DFT results

HSE06 run on RhCo (P4mm), (110) surface, 3.7 Å film finished: calculated energy gap = 0.00 eV
HSE06 run on NiCo intermetallic (P2/m) finished: calculated energy gap = 0.00 eV
HISS run on Hf₂Pd₂Au intermetallic, (001) surface slab, thickness ≈ 10 Å, indices referred to the ordered cell finished: calculated energy gap = 0.00 eV
HSE03 run on Sc3Sb2Te, (010) film, about 12 Å thick ({110} on the underlying cubic axes), with Bi for the outermost Sb finished: calculated energy gap = 0.00 eV